Computed values

We ran PBEsol on the (001) Y3Sc2 surface [C2/c] (film thickness 12.4 Å) and found that its surface energy is 1.30 J/m².
We ran LDA on the (110) NiCu3 surface [P4/mmm] (film thickness 7.1 Å) (remark: doubtful: it includes the strain energy of another functional's geometry) and found that its surface energy is 2.19 J/m².
When the (101) ordered Rb2S0.5Se0.5 surface [P4/mmm] (film thickness 9.0 Å) is calculated with r2SCAN, the surface energy is 0.17 J/m².
When the (010) surface of Mo3CoNi2Si3 [Imm2] (6.1 Å film) is calculated with PET-OMat-S (machine-learned potential), the surface energy is 1.78 J/m².
We ran vdW-DF-cx on the (100) surface of CuSbSe [Pmn21] (3.8 Å film) (remark: doubtful: it includes the strain energy of another functional's geometry) and found that its surface energy is 0.67 J/m².
We ran vdW-DF3-opt1 on the (11-20) YScAl2N4 surface [R3m] (film thickness 7.8 Å) (remark: doubtful: it includes the strain energy of another functional's geometry) and found that its surface energy is 2.44 J/m².
When the (11-20) BaMoF6 surface [R-3m] (film thickness 3.7 Å) is calculated with r2SCAN, the surface energy is 0.22 J/m².
When the (010) Ti3Mo5 surface [C2/m] (film thickness 11.2 Å) is calculated with SevenNet-l3i5 (machine-learned potential), the surface energy is 2.18 J/m².
When the (100) surface of Y4SiGeS2 [I-4m2] (11.3 Å film) is calculated with PBEsol, the surface energy is 0.82 J/m².
When the (001) NiAu6Cu5 surface [Immm] (film thickness 6.0 Å) is calculated with LDA (remark: doubtful: it includes the strain energy of another functional's geometry), the surface energy is 1.89 J/m².
When the (010) Fe3CoNi6 surface [P21/m] (film thickness 4.0 Å) is calculated with HSE06 (remark: doubtful: it includes the strain energy of another functional's geometry), the surface energy is 1.87 J/m².
When the (11-20) Co2Pd3Ni surface [P3m1] (film thickness 3.9 Å) is calculated with EAM (force field), the surface energy is 1.90 J/m².